{"formula": "Ca(OH)2", "sg": "P21/c", "case": "electrons", "xc": "r2SCAN with spin–orbit coupling", "(PF/τ)_max (300 K) [×10¹⁰ W/(m K² s)]": 2.9, "(PF/τ)_max (600 K) [×10¹⁰ W/(m K² s)]": 8.0, "(PF/τ)_max (900 K) [×10¹⁰ W/(m K² s)]": 14}